Simulation summary

Formula & Space group & Case & Theory & Remark & Result \\
\hline
GaInSeTe & P3m1 & under biaxial strain of -1% in the (0001) plane & r2SCAN+D3(BJ) & - & unit cell dimension a 4.000 Å; unit cell dimension c 17.12 Å; density ρ 5.478 g/cm3; ⟨d$_{NN}$⟩ 2.620 Å; d$_{min}$(Se–first shell) 2.542 Å; first-shell Se bond distance (max.) 2.640 Å \\
Zn$_{2}$AgRu & Fm$\bar{3}$m & - & PET-MAD-S 1.6 (machine-learned potential) & - & frequency of the lowest Γ-point optical mode (negative values denote imaginary frequencies) 150.2 1/cm \\
Mg3ZnO4 & C2/m & +0.8% biaxial strain in the (010) plane & GGA-PBEsol & - & computed E$_{g}$ (direct) 3.530 eV \\
RbKP2F8 & C2 & - & r²SCAN & - & m$_{e}$* 1.61 m₀ \\
AgRb$_{2}$Cl$_{7}$ & I4/mmm & - & TM & - & cell volume per atom 28.5 Å3/atom \\
AgAlTeSe & I212121 & - & PET-MAD-S 1.6+D3(BJ) (machine-learned potential) & - & cell volume per atom 27.0 Å3/atom \\
ZnCu$_{2}$AsS$_{4}$ & I$\bar{4}$2m & - & GGA-PBEsol & doubtful & resistivity ρ at 300 K 153.4 μΩ cm \\
Cd$_{2}$BaO$_{3}$ & P$\bar{3}$m1 & - & GGA-PBEsol & - & computed E$_{g}$ (direct) 1.009 eV \\